Calculated properties

GGA-PBE predicts that Au1 Sb1 Te2 (space group #160) (-1.5% equibiaxial strain in (0001), other strain components zero) (remark: doubtful) has an energy relative to the unstrained cell of 4.628 meV/atom. PET-MAD-S 1.6 (machine-learned potential) gives corundum-type indium oxide (applied [1-100]–[0001] shear of +1.5%) an energy relative to the unstrained cell of 0.591 meV/atom and a shear stress of 0.999 GPa. MACE-MPA-0 (machine-learned potential) predicts that C1 Si7 (space group #38) (+1.2% (100) biaxial strain) has an energy relative to the unstrained cell of 2.738 meV/atom and a mean in-plane stress, positive in tension of 2.033 GPa. LDA predicts that γ-InSe (space group R3m) (+1.6% uniaxial strain along [11-20]) (remark: doubtful: it includes the strain energy of another functional's geometry) has an energy relative to the unstrained cell of 2.593 meV/atom. GGA-PBEsol gives In4Al2As5Sb (space group Cm) (+2% biaxial strain in the (100) plane, other dimensions held) an energy relative to the unstrained cell of 8.251 meV/atom and a mean in-plane stress, positive in tension of 2.481 GPa. GGA-PBE predicts that NiMn2SnO6 (space group R3) (+3% biaxial strain in the (0001) plane, other dimensions held) (remark: doubtful) has an energy relative to the unstrained cell of 22.32 meV/atom. rigid-ion Morse (force field) predicts that Mg3ZnO4 (space group Pmmm) (+1.12% shear strain between [001] and [100]) has an energy relative to the unstrained cell of 0.352 meV/atom and a shear stress of 1.072 GPa. CHGNet 0.3.0+D3(BJ) (machine-learned potential) gives 19H-SiC (space group P3m1) (-1.2% biaxial strain in the (0001) plane) an energy relative to the unstrained cell of 3.570 meV/atom and a mean in-plane stress, positive in tension of -4.853 GPa. GGA-PBEsol predicts that β′-NbRu (uniaxial [110] strain of +2.4%) (remark: doubtful) has an energy relative to the unstrained cell of 3.993 meV/atom. LDA predicts that Au5 Sn1 (space group #155) (+0.8% (10-10) biaxial strain) (remark: doubtful) has an energy relative to the unstrained cell of 1.260 meV/atom. PET-OMAD-S (machine-learned potential) predicts that a sheet of Nb2SeTe3 (+0.8% uniaxial strain along a shortest lattice vector) has an energy relative to the unstrained cell of 0.513 meV/atom and a uniaxial stress, positive in tension of 0.431 N/m. GGA-PBE predicts that B2 N1 P1 (space group #160) (+1% (0001) biaxial strain) has an energy relative to the unstrained cell of 2.633 meV/atom and a mean in-plane stress, positive in tension of 4.867 GPa. PET-OMAD-S+D3(BJ) (machine-learned potential) gives BaSrZr2O6 (space group P4/mmm) (+1.5% biaxial strain in the (001) plane, other dimensions held) an energy relative to the unstrained cell of 7.715 meV/atom and a mean in-plane stress, positive in tension of 5.623 GPa. GFN1-xTB (tight binding) gives CuPt-ordered Ga2PAs (space group R3m) (-1.5% biaxial strain in the (11-20) plane) an energy relative to the unstrained cell of 4.181 meV/atom and a mean in-plane stress, positive in tension of -1.954 GPa. GFN1-xTB (tight binding) gives Al1 In2 P3 (space group #156) (+1% (11-20) biaxial strain) an energy relative to the unstrained cell of 1.770 meV/atom and a mean in-plane stress, positive in tension of 1.169 GPa. GGA-PBEsol gives As2 Ba2 O2 Zn3 (space group #139) (-3% (100) biaxial strain) (remark: doubtful) an energy relative to the unstrained cell of 14.42 meV/atom.